DFT results

Task: estimate the r2SCAN+rVV10 result for a surface Zn atom (bonded to 4 O; 1.1 Å below the adsorbate-free surface's top heavy atom) beside intact adsorbed WF6 on amorphous InGaZnO4 with 6.9 OH groups/nm² (0.86 nm⁻² coverage) (remark: one small patch, and a learned potential made the glass; the surface is metastable, as it has a lower form; a bond of the surface opens).
Answer: min. Zn-O bond distance 1.83 angstrom and longest Zn-O bond distance 2.24 angstrom

Q: What does ωB97X-D3(BJ) give for the gas-phase ligand exchange IrCp(CO)2 + AlH3 → IrH(CO)2 + AlH2Cp?
A: The ΔS of reaction at 1 bar and 298 K is 46.0 J/(mol K) and the change in zero-point energy on reaction is 3.0 kJ mol⁻¹.